SCAN+rVV10 predicts that InB2P2As in P3m1 has a N(E) within ~0.2 eV of EF of 0.112 states/eV per atom.

PBEsol predicts that a (10-10) slab of Sc3CuZn3Si2 in P-62m (slab thickness = 22.1 Å) has a theoretical bandgap energy of 0.00 eV.